Computed values

amorphous InGaZnO4, O atom (bonded to 1 In, 2 Ga and 1 Zn; 2.91 Å from the defect) at an O vacancy (charge +2; the missing O was bonded to 2 In and 1 Ga; nearest metals Ga at 2.4 Å, In at 2.5 Å, In at 2.5 Å, Ga at 3.0 Å and Zn at 3.1 Å) by DFT-r2SCAN (remark: such values missed their lab check; a learned potential made the glass) => quadrupole coupling C_Q of ¹⁷O 2.56 MHz, field-gradient asymmetry η 0.81